{"formula": "Ag₆CdGa", "sg": "#123", "xc": "WC", "formation energy [eV per atom]": -0.06}